Computed values

strontium titanate (Amm2, No. 38) by GW (G₀W₀@PBE) -> theoretical band gap E$_g$ 3.6 eV; vs observed: SrTiO3 (perovskite): band gap 3.2 eV (approximate value)
ordered Cd$_{0.5}$Zn$_{0.5}$Te (R3m, No. 160) by PET-OMat-S (machine-learned potential) (remark: without LO-TO splitting) -> top zone-centre optical mode 164 1/cm
AuAg (P$\bar{6}$m2, No. 187) by PBE (remark: doubtful) -> mean magnitude of the group velocity on the Fermi surface 12.59 10⁵ m/s, energy relative to the CuPt-type phase 3.20 meV per atom
ordered Si$_{0.5}$Ge$_{0.5}$O$_2$ (F$\bar{4}$3m, No. 216) by WC -> theoretical minimum vertical band gap 4.349 eV
ordered Hf$_{0.25}$Ti$_{0.75}$O$_2$ (C2/m, No. 12), +3.6% biaxial strain in the (001) plane by rSCAN -> average volume per atom 11 Å³ per atom
MgLa$_6$Si (P4/mmm, No. 123) by PET-OMAD-S (machine-learned potential) -> compression modulus 38 GPa
ordered Sn$_{0.5}$Si$_{0.5}$O$_2$ (I4$_1$md, No. 109), +2.4% biaxial strain in the (001) plane by rigid-ion Morse (force field) -> E$_{strained}$ − E$_{unstrained}$ 13.68 meV per atom, average in-plane stress (tensile positive) 8.518 GPa
AuTlSe$_2$ (I$\bar{4}$m2, No. 119) by PBEsol -> average volume per atom 24 Å³ per atom
ordered Al$_{1.5}$In$_{0.5}$BN$_3$ (P1, No. 1) by HSE06 -> theoretical band gap E$_g$ 4.5 eV
RbAgO (I4/mmm, No. 139), started as I-4m2 by HSE06@PBE -> theoretical band gap E$_g$ 3.0 eV
magnesium silicon nitride (R3m, No. 160) by GW (G₀W₀@PBEsol) -> theoretical band gap E$_g$ 3.1 eV; vs observed: MgSiN2 (Pna21): band gap 5.6 eV (X-ray emission and absorption)
Ag$_5$CuSn$_2$ (Pm, No. 6), +2% biaxial strain in the (001) plane by PBE (remark: doubtful) -> (001) out-of-plane strain -1.995 %
Co$_2$Cu (P4/mmm, No. 123) by PET-OMat-S (machine-learned potential) -> softest optical mode frequency at q = 0 (negative if unstable) -125.4 1/cm
ZnGeBr6, sheet, on the lattice of CdGeBr6 by LDA -> valence band maximum below the vacuum level 7.1 eV
ordered Sn$_{0.25}$Si$_{0.25}$Ge$_{0.5}$ (P6$_3$mc, No. 186), +0.8% biaxial strain in the (0001) plane by MACE-MPA-0 (machine-learned potential) -> E$_{strained}$ − E$_{unstrained}$ 1.234 meV per atom, average in-plane stress (tensile positive) 0.954 GPa
In$_2$Ga$_3$YN$_6$ (P3m1, No. 156) by PET-OMAD-S (machine-learned potential) -> average volume per atom 14 Å³ per atom